Relaxed structures from a DFT study of the reaction MoCp(CO)2(NO)* → Mo(CO)2(NO)* + (Cp)* on Mo(110) precovered with 11.4 O per nm²

They can include metastable forms and reference structures, such as a clean host or a free molecule. Learned potentials proposed many of the starting structures, and made any amorphous part.

A slab (Mo100O20), relaxed in rev-vdW-DF2 with the first 50 atoms held:
120
Lattice="13.6343 0 0 -4.5448 12.8545 0 0 0 25" pbc="T T F"
Mo 0 0 6
Mo 2.727 0 6
Mo 5.454 0 6
Mo 8.181 0 6
Mo 10.907 0 6
Mo -0.909 2.571 6
Mo 1.818 2.571 6
Mo 4.545 2.571 6
Mo 7.272 2.571 6
Mo 9.998 2.571 6
Mo -1.818 5.142 6
Mo 0.909 5.142 6
Mo 3.636 5.142 6
Mo 6.363 5.142 6
Mo 9.089 5.142 6
Mo -2.727 7.713 6
Mo 0 7.713 6
Mo 2.727 7.713 6
Mo 5.454 7.713 6
Mo 8.181 7.713 6
Mo -3.636 10.284 6
Mo -0.909 10.284 6
Mo 1.818 10.284 6
Mo 4.545 10.284 6
Mo 7.272 10.284 6
Mo 0.909 1.286 8.226
Mo 3.636 1.286 8.226
Mo 6.363 1.286 8.226
Mo 9.089 1.286 8.226
Mo 11.816 1.286 8.226
Mo 0 3.856 8.226
Mo 2.727 3.856 8.226
Mo 5.454 3.856 8.226
Mo 8.181 3.856 8.226
Mo 10.907 3.856 8.226
Mo -0.909 6.427 8.226
Mo 1.818 6.427 8.226
Mo 4.545 6.427 8.226
Mo 7.272 6.427 8.226
Mo 9.999 6.427 8.226
Mo -1.818 8.998 8.226
Mo 0.909 8.998 8.226
Mo 3.636 8.998 8.226
Mo 6.363 8.998 8.226
Mo 9.089 8.998 8.226
Mo -2.727 11.569 8.226
Mo 0 11.569 8.226
Mo 2.727 11.569 8.226
Mo 5.454 11.569 8.226
Mo 8.181 11.569 8.226
Mo 5.406 0.027 10.445
Mo 6.333 5.239 10.44
Mo 2.718 7.752 10.411
Mo 5.429 7.805 10.447
Mo -0.907 10.235 10.394
Mo 9.999 10.278 10.449
Mo 9.071 12.845 10.441
Mo 10.883 0.028 10.462
Mo 8.125 0.066 10.467
Mo 1.833 2.541 10.525
Mo 12.715 2.548 10.451
Mo 4.488 2.605 10.484
Mo 7.233 2.648 10.453
Mo 9.978 2.596 10.47
Mo 0.925 5.105 10.471
Mo 11.813 5.135 10.478
Mo 3.59 5.186 10.478
Mo 9.079 5.174 10.467
Mo -2.715 7.708 10.461
Mo 0.023 7.668 10.456
Mo 8.177 7.756 10.464
Mo 1.782 10.296 10.465
Mo 7.252 10.328 10.458
Mo 4.513 10.367 10.467
Mo -1.819 12.811 10.493
Mo 6.251 1.69 12.637
Mo 5.352 4.276 12.64
Mo 0.932 8.807 12.566
Mo -1.859 8.871 12.643
Mo 8.983 8.986 12.65
Mo -0.079 11.291 12.636
Mo -2.72 11.401 12.573
Mo 2.559 11.863 12.629
Mo 0.846 1.141 12.685
Mo 11.724 1.296 12.716
Mo 8.976 1.436 12.735
Mo -0.096 3.721 12.669
Mo 10.798 3.867 12.724
Mo 8.072 4.023 12.723
Mo -0.962 6.319 12.663
Mo 9.892 6.433 12.71
Mo 7.144 6.599 12.714
Mo 4.403 6.852 12.651
Mo 6.258 9.174 12.713
Mo 3.554 9.379 12.699
Mo 8.142 11.564 12.717
Mo 5.356 11.753 12.711
Mo 3.725 0.924 12.807
Mo 1.817 6.09 12.805
Mo 2.853 3.49 12.971
O 2.526 7.817 13.618
O 4.647 2.638 13.71
O 3.762 5.2 13.717
O 0.874 12.808 13.652
O -2.265 7.336 13.849
O 2.323 1.78 13.919
O -0.44 2.097 13.886
O 10.421 2.251 13.92
O 7.652 2.403 13.913
O 1.357 4.473 13.867
O -1.351 4.748 13.86
O 9.51 4.832 13.926
O 6.755 4.995 13.909
O 8.617 7.415 13.891
O 5.828 7.559 13.901
O 7.75 9.932 13.891
O 4.91 10.122 13.914
O -3.946 12.299 13.852
O 6.822 12.521 13.91
O 3.947 12.647 13.87
